Simulation summary

Q: What does HSE06 hybrid DFT give for a bismuth dopant on a zirconium site in monoclinic zirconia (spin-polarized, total moment 0 μB at charge state +1 and 1 μB at charge state 0) (remark: one charge is never the lowest (negative U))?
A: The E(+/0) - E_VBM is 2.11 eV and the E_CBM - E(+/0) is 3.18 eV.

Task: estimate the r2SCAN on r2SCAN+rVV10 geometries result for an O atom (bonded to C, and to 3 Ta of the surface) of intact adsorbed acetic acid on pristine tantalum (110) substrate (coverage 0.81 × 10¹⁴ cm⁻²) (remark: at best metastable, as a reacted form is lower).
Answer: O Bader charge (ground state) -1.24 e, O Bader charge (core-hole state, incl. hole charge) -0.79 e and increase in the adsorbate's Bader electron population with the core hole (an overestimate of the charge transfer) 0.55

Task: estimate the RPBE ΔSCF on r2SCAN+rVV10 geometries result for a Si atom (bonded to 2 Cl, and to O and Ir of the surface) of intact adsorbed SiCl2 on Ir(111) slab with a p(2×2) array of O adatoms in threefold fcc positions (¼ monolayer) (coverage 0.98 × 10¹⁴ cm⁻²) (remark: not checked against measurements; a bond of the surface opens).
Answer: Si 2p3/2 BE shift from Si with 2 bonded Cl neighbors in SiCl2 vapor (WF of the adsorbate-free surface added) -2.94 eV

Task: estimate the ωB97X-D3(BJ) result for the gas-phase ligand-exchange reaction GeH3Cl + SiH4 → GeH4 + SiH3Cl.
Answer: r(Ge–H) for the bond formed in the first product 1.53 Å, Ge–H Mayer bond order in the first product (new bond) 0.96, Hirshfeld partial charge on the Ge atom of the first product 0.24 e, length of the new silicon–chlorine bond in the second reaction product 2.05 Å, MBO(Si–Cl) for the new bond in the second product 1.13 and q(Si) (Hirshfeld, second product) 0.34 e

Task: estimate the r2SCAN meta-GGA result for an O atom (bonded to 1 In, 2 Ga and 1 Zn; 3.66 Å from the defect) at interstitial H (charge -1; as H on metal; nearest metals Zn at 1.8 Å, In at 2.0 Å, Zn at 2.6 Å, Ga at 2.8 Å and Ga at 2.9 Å) in amorphous phase of In-Ga-Zn-O with 1:3:2 cation stoichiometry (remark: such values missed their lab check; a learned potential made the glass; usually not the lowest form at this charge).
Answer: ¹⁷O quadrupole coupling constant (C_Q) -2.15 MHz and electric field gradient asymmetry parameter 0.54

Task: estimate the ωB97M-V/SMD//B3LYP-D4 result for the fourth transition state in the aqueous cleavage of the Si-O bond of Si(OH)3-OB(OH)2 (a cluster model of borosilicate glass) by HF with H3PO4 (3 further explicit waters, etchant at 1 mol/L, its parts already together, associative path; at this point: Si-O breaks).
Answer: Si–O(leaving group) Wiberg bond index 0.24, central Si atomic charge (IAO) 1.97 e and IAO charge on the leaving O -0.72 e

Q: What does HSE06-D3(BJ)//r2SCAN+rVV10 with a ωB97M-V cluster correction give for the etch step (*Si)2SiCl2 + HCl(g) → (*Si)SiCl3 + *SiH (HCl breaking the Si-Si back bond; once the site has reacted with 1 HCl) on (2×1)-reconstructed Si0.5Ge0.5(100) surface with each dimer atom terminated by one chlorine atom (Si site, nearest neighbors before the step: Cl 2.06 Å, Cl 2.07 Å, Si 2.36 Å, Si 2.38 Å, bond broken: 2.38 Å, cell area: 1.22 nm²) (remark: r2SCAN+rVV10 missed its lab check on barriers; includes the strain of a crowded layer; one random arrangement of the alloy; other bonds change too)?
A: The intrinsic activation barrier (referenced to the adsorbed reactants) is 2.05 eV, the saddle-point energy relative to the separated-reactant asymptote is 1.88 eV, the Ea,rev is 1.04 eV and the overall energy barrier (largest rise from any state to a later one) is 2.05 eV.

Q: What does r2SCAN meta-GGA give for O on P's site in zinc-blende GaP (space group F-43m) (charge +1, C3v symmetry, further mode above the host's phonon bands: the highest of 2, largest on a P with 4 Ga as neighbours)?
A: The ω_harm is 406 cm⁻¹.

Task: estimate the LAK on r2SCAN geometries result for a Ga atom (bonded to 5 O at 1.85 to 2.12 Å) in amorphous In-Ga oxide (In:Ga = 2:1) (defect-free, quenched sample 8) (remark: such values missed their lab check; a learned potential made the glass).
Answer: ⁷¹Ga quadrupolar coupling constant C_Q -6.7 MHz

Task: estimate the TASK on r2SCAN+rVV10 geometries result for a short-circuited metal-insulator-metal stack (metal: Pd(001), insulator: wurtzite Al0.67Sc0.33N(0001)) (8 cation layers, ordered zigzag chains of the minority cation, mismatch taken up by straining the fcc Pd, abrupt interfaces, no domain walls) (remark: the same calculation in HSE06 missed its lab check; the electrode is strained by up to 6.7%; an electrode reconstructed).
Answer: Schottky barrier for electrons ΦBn (P away from the contact) 2.51 eV, Φn (P pointing toward the interface) 1.89 eV, φBp at the interface where P points from the electrode into the film 1.26 eV and hole Schottky barrier height with polarization pointing toward the interface 1.89 eV

Q: What does r2SCAN on r2SCAN+rVV10 geometries give for a surface Hf atom (bonded to 5 O and N, and to O of the adsorbate; 1.3 Å below the adsorbate-free surface's top heavy atom) beside intact adsorbed RuO4 on aminated m-HfO2(001) (3.8 μ-NH2 nm⁻², 3.8 μ-OH nm⁻²) (coverage 0.95 × 10¹⁴ cm⁻²) (remark: the surface is metastable, as it has a lower form)?
A: The Hf Bader charge (ground state) is 2.60 e and the Hf Bader charge (core-hole state, incl. hole charge) is 2.75 e.

Q: What does rev-vdW-DF2//r2SCAN+rVV10 give for the etch step (*O)3Si(OH) + HF(g) + HF(g) → (*O)3SiF + HF(g) + H2O(g) (HF replacing OH, with a second HF as the proton's relay) on amorphous SiO2 with 1.4 free OH per nm² (at the Si that starts bonded to O at 1.62, O at 1.64, O at 1.64 and O at 1.66 Å, whose 1.62 Å bond breaks, 1.45 nm² cell) (remark: r2SCAN+rVV10 missed its lab check on barriers; one patch of a glass that a learned potential made; one site of one small amorphous model; other bonds change too; the surface is metastable, as it has a lower form)?
A: The intrinsic activation barrier (referenced to the adsorbed reactants) is 0.92 eV.

Q: What does rev-vdW-DF2 give for the cyclo-C(CH2CH3)CH2CH2CH2CH adsorption structure on Rh(100) (remark: this method missed its lab check on binding energies)?
A: The harmonic Gibbs free energy of adsorption at 10 Pa and 200 °C is -0.35 eV, the harmonic Gibbs free energy of adsorption at 10 Pa and 300 °C is -0.06 eV and the harmonic Gibbs free energy of adsorption at 10 Pa and 400 °C is 0.22 eV.

Task: estimate the r2SCAN meta-GGA result for gold on the gallium sublattice at the Ga-core 90° Shockley partial dislocation in cubic gallium arsenide (space group F-43m, no. 216) (Burgers vector 1/6⟨112⟩, line along ⟨110⟩, glide plane (111), core structure: glide set, with the double-period reconstruction, one defect per 16.0 Å of line).
Answer: nearest-neighbor distance of Au at the dislocation core, charge state 0 2.47 Å, Loewdin partial charge of the gold atom at the dislocation core, for overall defect charge 0 0.66 e, separation between the most favourable binding site and the centre of the dislocation core in charge state 0 2.9 Å and excess Voronoi volume of its most stable site in the clean dislocation core, for charge state 0 3.8 %

Q: What does PBEsol on r2SCAN+rVV10 geometries give for a shorted capacitor of tetragonal (P4mm) PbTiO3 (001) between O-ended IrO2(110) electrodes (11 cation planes thick, ending in TiO2, rutile IrO2 strained to fit the film, abrupt single-domain model) (remark: the same calculation in HSE06 missed its lab check; an electrode reconstructed; a band edge is near the Fermi level in r2SCAN+rVV10, so carriers may spill into the film)?
A: The Schottky barrier for electrons ΦBn (P away from the contact) is 1.42 eV, the Φn (P pointing toward the interface) is 0.98 eV, the φBp at the interface where P points from the electrode into the film is 0.23 eV and the hole Schottky barrier height with polarization pointing toward the interface is 0.68 eV.

Task: estimate the HSE06 hybrid DFT result for a boron dopant on an aluminum site adjacent to a silicon dopant on an aluminum site in aluminum nitride (charge 0, spin 1/2, about C1 symmetry, nucleus: Si with 4 N at 1.69 to 1.80 Å, part of the defect, 3.78 Å from the atom with the most spin).
Answer: Voronoi spin population of the atom 0.001 electrons

Task: estimate the r2SCAN+rVV10 result for the band of the Si-O stretch of OH bonded to Si (the lower in wavenumber of 2 such; 11 modes per cell) on 4H-SiC(0001) with 1 ML of OH atop the surface Si atoms (cell area 1.0 nm²) (remark: not checked against measurements; an idealized termination).
Answer: IR intensity per cell with the field normal to the surface 0.0 km/mol

Q: What does r2SCAN+rVV10//rev-vdW-DF2 give for adsorbed SiHCl2 on Si-terminated Mo3Si(110) carrying 5.9 pre-adsorbed I per nm² (surface cell area 1.35 nm²) (remark: the same calculation in rev-vdW-DF2 missed its lab check on clean surfaces; an adsorbed state may be short-lived)?
A: The formation energy relative to HCl(g), SiH4(g) and H2(g) is -0.83 eV and the change in E_ads with respect to the pristine surface (positive = less strongly bound) is 2.07 eV.

Task: estimate the result of a collision-limit estimate on CCSD(T)//PBE0-D3(BJ) for the gas-phase reaction TaCpCl4 → TaCl4 + Cp (remark: not checked against measurements).
Answer: upper-bound log10 k(p→∞) at 200 °C, with k in s⁻¹ -11.2, upper-bound log10 k(p→∞) at 300 °C, with k in s⁻¹ -5.8 and upper-bound log10 k(p→∞) at 400 °C, with k in s⁻¹ -2.0

Q: What does r2SCAN+rVV10 give for RP Sr4Ti3O10 ((001) film clamped to the lattice of LaNiO3, space group Cmce, the ideal Ruddlesden-Popper cell's axes a ≤ b) (remark: not checked against measurements; the Ruddlesden-Popper cell can't hold tilts that may lower it)?
A: The lattice parameter a is 3.806 Å, the lattice parameter b is 3.806 Å, the unit-cell edge length c is 28.591 Å, the V_cell/Z is 207.05 Å³ and the avg. ∠M–X–M (X = anion linking MX₆ octahedra) is 171.9 deg.

Q: What does HSE06 hybrid DFT give for a calcium dopant on an aluminum site adjacent to a germanium dopant on an aluminum site in alpha-alumina (charge +1, spin 1/2, about C1 symmetry, nucleus: O with 4 Al at 1.87 to 2.18 Å and 1 O at 2.12 Å, with the most spin)?
A: The a_iso(¹⁷O) is -59.9 MHz, the anisotropic part b of the ¹⁷O hyperfine interaction (A∥ = a_iso + 2b) is -80.9 MHz, the oxygen-17 quadrupole coupling constant (QCC) is -8.34 MHz, the asymmetry parameter η is 0.40, the Voronoi spin population of the atom is 0.490 electrons and the l = 0 projected spin population in the atom's PAW sphere is 0.011 electrons.

Q: What does LAK on r2SCAN geometries give for an O atom (bonded to 1 In and 2 Ga; to 2 Ga without the defect; 2.86 Å from the defect) at an O vacancy holding one H (charge +1; as H on metal; the missing O was bonded to 1 In and 2 Zn; nearest metals Zn at 1.9 Å, In at 1.9 Å, Zn at 1.9 Å, Ga at 3.5 Å and Ga at 3.7 Å) in amorphous phase of In-Ga-Zn-O with 1:2:1 cation stoichiometry (remark: such values missed their lab check; a learned potential made the glass; includes a lasting rearrangement of the glass)?
A: The ¹⁷O quadrupole coupling constant (C_Q) is 4.45 MHz.

Q: What does LAK on r2SCAN geometries give for a Zn atom (bonded to 5 O; 3.76 Å from the defect) at an O vacancy with one H 4.0 Å away (charge -1; as H on metal; the missing O was bonded to 2 In and 2 Zn; the metals nearest to the vacant site are In at 1.3 Å, In at 1.7 Å, In at 2.8 Å, Zn at 3.8 Å and Ga at 3.8 Å) in amorphous phase of In-Ga-Zn-O with 3:1:2 cation stoichiometry (remark: such values missed their lab check; a learned potential made the glass; metals trap two of the electrons, and in HSE06 such forms are almost never as stable as charge +1)?
A: The ⁶⁷Zn quadrupolar coupling constant C_Q is 9.5 MHz.

Q: What does HSE06 ΔSCF on r2SCAN+rVV10 geometries give for a surface O atom (bonded to H and 2 Ga; 0.1 Å below the adsorbate-free surface's top heavy atom) beside reacted H2S (split into SH (on Ga) and H (on O)) on clean (010) surface of β-Ga2O3 (coverage 0.73 × 10¹⁴ cm⁻²) (remark: its lab check passed, but had no case like this; the surface is metastable, as it has a lower form; other products may be lower)?
A: The binding energy Eb of the oxygen 1s level with respect to the vacuum level of the surface without adsorbates (calibrated to one measured line) is 538.50 eV and the XPS chemical shift of O 1s from the substrate component is 2.21 eV.

Task: estimate the DD-r2SCAN result for Y on Zr's site next to interstitial H in HfZrO4 (space group Pc) (net spin 1 μB at charge +1 and 0 μB at charge 0, in a metastable form at charge 0) (remark: the same atoms are lower as another defect; such values missed their lab check).
Answer: effective vibrational quantum ħΩ at charge +1 along the generalized coordinate Q between charge states +1 and 0 28 meV, structural relaxation energy of the q = 0 state from the atomic positions of the q = +1 state 1.38 eV, Huang–Rhys factor S for relaxation in charge state 0 from the geometry of charge state +1 39, effective vibrational quantum ħΩ at charge 0 along the generalized coordinate Q between charge states +1 and 0 30 meV and free-to-bound emission linewidth at 0 K (electron capture in charge state +1) 0.56 eV

Q: What does r2SCAN with HSE06 band edges + a polaron self-interaction correction give for Li on Al's site in InAl7N8 (space group Cm) (an ordered alloy, on the 2a site with 4 N neighbours at a mean 1.91 Å) (remark: a lower state may be missing)?
A: The zero-phonon line energy E_ZPL for capture of an electron by the defect with charge -1 is 2.58 eV, the Franck-Condon shift dFC for capture of an electron by a center of charge -1 is 0.70 eV, the average phonon energy for electron capture in charge state -1 is 75 meV, the lower-bound estimate of the Huang–Rhys parameter S for electron trapping in charge state -1 is 9.3, the classical electron capture barrier ΔEb (initial charge -1) is 1.27 eV and the free-to-bound emission linewidth at 300 K (electron capture in charge state -1) is 0.57 eV.

Task: estimate the LAK on r2SCAN geometries result for an O atom (bonded to 2 In and 1 Ga at 1.82 to 2.48 Å) in amorphous In-Ga-Zn oxide (In:Ga:Zn = 1:4:1) (defect-free, quenched sample 7) (remark: such values missed their lab check; a learned potential made the glass; the sign means little, as η is near 1).
Answer: ¹⁷O quadrupole coupling constant (C_Q) 4.49 MHz

Q: What does B3LYP-D4/C-PCM give for the first transition state in the aqueous cleavage of the Si-B bond of SiF3-BH3⁻ (a cluster model of boron-doped silicon) by F⁻ (3 further explicit waters, etchant at 1 mol/L, associative path; at this point: Si-O forms and H transfer) (remark: continuum solvation is poor at so high a charge)?
A: The distance between the central Si and the leaving B is 1.990 Å, the magnitude of the imaginary frequency ν‡ is 102 cm⁻¹, the Si-O distance (forming bond) is 2.011 Å and the angle between the forming bond and the leaving-group bond is 93 deg.

Q: What does CCSD(T)//ωB97X-D3(BJ) give for the gas-phase dissociative ionization e⁻ + FeCpCl → FeCp⁺ + Cl + 2 e⁻ (remark: not checked against measurements)?
A: The thermochemical onset at 0 K is 11.48 eV.

Q: What does r2SCAN+rVV10//rev-vdW-DF2 give for the decomposition of surface-bound HCHO to surface-bound HCO and H on Ru(0001) with 2.0 coadsorbed CH2CHCHCH2 per nm² (surface cell area 1.02 nm²) (remark: the same calculation in rev-vdW-DF2 missed its lab check on clean surfaces' barriers; an adsorbed state may be short-lived)?
A: The transition-state energy relative to the separately adsorbed products is 0.48 eV.

Task: estimate the PBE0-D3(BJ) on r2SCAN+rVV10 geometries result for the reaction Na-O + HF → Na-F + H-O of one molecule with one Na-O bond in Na2Si2O5 glass (one 2.2 Å site chosen for low transition-state and product energies, attacked Na having 3 O nearest neighbours, leaving O having 1 Si and 2 Na, at angles of 87° and 145° to the bond) (remark: a learned potential made the glass; the molecule falls apart with no barrier).
Answer: theoretical product-state energy gap of the cell at the Gamma point 6.05 eV

Task: estimate the r2SCAN meta-GGA result for cubic rocksalt (B1) AlN with beryllium and silicon substituting 8.33% and 8.33% of the cations, respectively (fully relaxed, single Al40Be4Si4N48 SQS) (remark: not checked against measurements).
Answer: lattice parameter a 4.012 Å